Simulation summary

Within r2SCAN, a Zn atom (bonded to 4 O; 3.77 Å from the defect) at an O vacancy holding one H (charge -1; as H on metal; the missing O was bonded to 3 In; nearest metals In at 1.9 Å, In at 2.0 Å, In at 2.2 Å, Zn at 3.0 Å and In at 3.1 Å) in glassy InGaZnO4 (remark: such values missed their lab check; a learned potential made the glass; it may ionize in a larger cell; metals trap two of the electrons, and in HSE06 such forms are almost never as stable as charge +1; the sign means little, as η is near 1) is found to have a ⁶⁷Zn quadrupole coupling constant (C_Q) of -16.5 MHz and an EFG asymmetry parameter η of 0.98.